First-principles data

diamond cubic Si (space group Fd-3m), Ga on Si's site next to Zn on Si's site, charge 0, spin 1/2, about Cs symmetry, nucleus: Si with 1 Zn at 2.32 Å and 3 Si at 2.33 to 2.36 Å, 4.06 Å from the atom with the most spin
functional: DD-PBE0 on HSE06 geometries
remark: probably depends on the cell's size
net spin on the atom (in its Voronoi cell): 0.004 electrons

CrO2Cl2 adsorbate on the (101) surface of α-cristobalite SiO2 with a single silanol coverage of 4.9 per nm², associative (non-dissociative) adsorption at 0.61 nm⁻²
functional: r2SCAN+rVV10
deformation energy of the surface: 0.03 eV
deformation energy of the adsorbate: 0.00 eV
interaction energy of the deformed adsorbate and surface: -0.49 eV
nonlocal dispersion term of the adsorption energy: -0.26 eV
zero-point energy change on adsorption: 0.01 eV
highest harmonic wavenumber of the adsorbate: 1094 cm-1

clean TiN(100), reaction BuCCH → C6H9* + H* (by C-H scission, on the surface's metal atoms; BuCCH = 1-hexyne), lateral cell area: 1.16 nm²
functional: optB88-vdW//r2SCAN+rVV10
remark: not checked against measurements
reaction energy (from the separated reactants to the adsorbed products, with the surface annealed): -0.50 eV

the aqueous equilibrium [Fe(H2O)6]³⁺ + C5H7O2⁻ ⇌ [Fe(C5H7O2)(H2O)4]²⁺ + 2 H2O, ligand, in any protonation state: acetylacetonate
functional: r2SCAN-D4/SMD//B3LYP-D4 with no outer waters
remark: the same calculation in ωB97M-V/SMD missed its lab check; the method's mean absolute error on like measurements is 8.8 log units
log10 of the binding constant at 25 °C: 28.8

ZnGaInO4 (space group P2/m, monoclinic), silicon–nitrogen complex (Si_{Ga}–N_{O}), Ga and Zn ordered in rows, charge +1, spin 1/2, on the O site with 2 Ga and 2 Zn at a mean 2.03 Å, about C1 symmetry, nucleus: Ga with 4 O at 1.86 to 2.15 Å and 1 N at 1.99 Å, 1.99 Å from the atom with the most spin
functional: PBEsol on HSE06 geometries
quadrupole coupling eQVzz/h of ⁶⁹Ga: 11.8 MHz
net spin on the atom (in its Voronoi cell): -0.006 electrons

aqueous conversion of [Sn(H2O)5]²⁺ (roughly square pyramidal, singlet) to [Sn(H2O)6]²⁺ (pentagonal pyramidal, singlet), balanced with H2O(l)
functional: ωB97M-V/SMD//B3LYP-D4 with no outer waters
remark: not checked against measurements
standard Gibbs energy change at 25 °C: 6.6 kJ/mol

reaction Co(Me-amd)2* + H* → Co(Me-amd)* + HMe-amd* on Co/Si-terminated CoSi(100), HMe-amd: N,N'-dimethylacetamidine, Me-amd: N,N'-dimethylacetamidinate
functional: harmonic transition-state theory on rev-vdW-DF2
remark: this method missed its lab check on barriers; the barrier may be too low, as DFT didn't follow the whole path; the barrier may be far too high, as the path may not begin at the reactant's lowest pose
log10 of the forward rate constant in s⁻¹ (200 °C, per site at unit coverages): -0.6
log10 of the forward rate constant in s⁻¹ (300 °C, per site at unit coverages): 1.8
log10 of the forward rate constant in s⁻¹ (400 °C, per site at unit coverages): 3.5
log10 of the backward rate constant in s⁻¹ (300 °C, per site at unit coverages): 5.6

formation of the ScCl2⁺/Br⁻ ion pair in electron collisions with free ScCl2Br molecules
functional: CCSD(T)//ωB97X-D3(BJ)
remark: not checked against measurements
thermochemical threshold energy at 0 K: 8.43 eV

amorphous 5:1:6 indium-gallium-zinc oxide, Zn atom (bonded to 5 O; 2.97 Å from the defect) at an O vacancy holding one H (charge +1; as H on metal; the missing O was bonded to 2 In and 2 Zn; nearest metals Zn at 2.0 Å, In at 2.3 Å, Zn at 2.4 Å, In at 2.5 Å and Zn at 2.9 Å)
functional: r2SCAN
remark: such values missed their lab check; a learned potential made the glass
quadrupole coupling C_Q of ⁶⁷Zn: -18.8 MHz
field-gradient asymmetry η: 0.34

substitutional N at the O site in an amorphous HfO2 stack between TaN(001) electrodes with 4.8 extra O/nm², interface #1, 2.1 Å from the electrode's outermost atomic layer, first shell of 2 Hf and 1 Ta, 8.0×10¹³/cm²
functional: PBEsol
remark: one site in one model
number of Bader electrons that the electrode gains from the defect: -0.29
Bader charge of the N atom: -1.49 e

amorphous In-Zn-O with In:Zn = 1:1, In atom (bonded to 5 O; to 4 O without the defect; 1.88 Å from the defect) at an O vacancy (charge +2; the missing O was bonded to 3 In; nearest metals In at 1.9 Å, In at 2.1 Å, In at 2.6 Å, Zn at 2.9 Å and Zn at 3.3 Å)
functional: r2SCAN
remark: not checked against measurements; a learned potential made the glass; without the cell's charged background, about 0.2 eV higher per unit of positive charge; with the core hole its sign may differ
initial-state In 1s binding-energy shift (relative to its element's mean in the defect-free film): 0.14 eV
initial-state In 1s binding-energy shift (relative to the same atom without the defect): -0.10 eV

gas-phase dissociation WOF4(OMe2) → WOF3(OMe2) + F
functional: r2SCAN-D4//ωB97X-D3(BJ)
remark: not checked against measurements
bond dissociation energy at 0 K: 5.44 eV

GaAs:Ge (F-43m, [Ge] = 1.4×10²¹ cm⁻³, 6.25% of the As sublattice), periodic neutral impurities, r2SCAN lattice of the undoped host, spin-orbit coupling neglected
functional: HSE06 on r2SCAN geometries
remark: this method missed its lab check
computed change in the band gap on doping (between the host-like band edges): -0.076 eV

NO* → N* + O* on Rh(111)
functional: harmonic transition-state theory on optB88-vdW//rev-vdW-DF2
remark: the same calculation in rev-vdW-DF2 missed its lab check on barriers
log10 of the forward rate constant in s⁻¹ (200 °C): -2.6
log10 of the forward rate constant in s⁻¹ (300 °C): 0.1
log10 of the forward rate constant in s⁻¹ (400 °C): 2.0
log10 of the backward rate constant in s⁻¹ (300 °C, per site at unit coverages): -8.1

Cd2Au4Ca (space group I4/mmm, tetragonal), geometry optimized at the r²SCAN level
functional: r2SCAN + SOC + Boltzmann transport with a constant mean free path
remark: the same calculation in r2SCAN missed its lab check; a component's sign depends on the scattering that is assumed
ordinary weak-field Hall coefficient at 295 K (negative if electron-like) (field along a): 2.06 ×10⁻¹⁰ m³/C
ordinary weak-field Hall coefficient at 295 K (negative if electron-like) (field along c): 1.56 ×10⁻¹⁰ m³/C
ordinary weak-field Hall coefficient at 295 K (negative if electron-like) (averaged over directions): 1.89 ×10⁻¹⁰ m³/C

Ge-H scission by OH⁻ (aq., Ge(SiH3)2(OH)-H cluster for SiGe), 3 additional explicit water molecules, 1 M etchant, associative mechanism
functional: LC-ωPBE-D3(BJ)/SMD//B3LYP-D4
remark: this method missed its lab check; the change with temperature is unreliable; rough, as its top isn't a saddle; ωB97M-V's barriers for Ge and SiGe are far above those from measured etch rates
log10 of the Eyring rate per bond in s⁻¹ (80 °C, 1 mol/L of etchant): -4.6